{"formula": "α-cristobalite-type SiO2(101) with 4.9 CH3/nm² attached to surface silicon atoms", "case": "reacted hexafluorobutadiene (turned into C5H3F6 (with CH3 from the slab, on Si)), adsorbed at a surface density of 0.61 × 10¹⁴ per cm²", "xc": "r2SCAN on r2SCAN+rVV10 geometries", "remark": "other products may be lower", "ΔE_vac (adsorbate-covered minus adsorbate-free surface) [eV]": 0.20}